DFT results

Task: estimate the DFT-r2SCAN result for La8CoPdPt2 in P2/m.
Answer: magnetic moment on the cobalt atom 0.22 μ_B

Q: What does DFT-r2SCAN give for Ga3Ni4Ba2Ge in P-4m2, no. 115?
A: The resistivity × MFP, worst axis is 36.4 ×10⁻¹⁶ Ω m².

Task: estimate the r2SCAN+U result for Ba3Mn2Ge4O14 in C2.
Answer: hull distance 0.0 meV per atom and mass per unit volume 5.16 g/cm³

Task: estimate the r2SCAN shifted to the HSE06 gap result for AmSiF7 in P2_1, no. 4.
Answer: long-wavelength refractive index 1.47, high-frequency relative permittivity 2.16, index of refraction at 589 nm 1.48, optical birefringence (λ → ∞) 0.019, birefringence at a wavelength of 589 nm 0.022 and constringence 65